Calculated properties

r2SCAN molecular dynamics predicts that the recoil ejection of H3O from the surface of initially bare monoclinic HfO2(-111), then modified (added HBr: 10.7 per nm²) (kick along the outward normal to the group H3O as a whole, which has no covalent bonds to the surface and whose O lies 1.57 Å below the highest atom, 1.31 nm² cell at 0 K) (remark: not checked against measurements) has a residual outward E_trans of escaped H₃O (est., E_recoil = 6.125 eV) of 0.20 eV, a residual outward E_trans of escaped H₃O (est., E_recoil = 6.532 eV) of 0.53 eV and a residual outward E_trans of escaped H₃O (est., E_recoil = 7.975 eV) of 1.89 eV.